Computed values

1. tetragonal ordered Pb5MgTe2.5Se3S0.5 (I4mm, tetragonal): DFT-HSE06 (remark: doubtful: the cell and its end members may not have kept one structure) energy of mixing from Pb5MgSe3S3 and Pb5MgTe3Se3 in the P4/mmm structure 4.248 meV/atom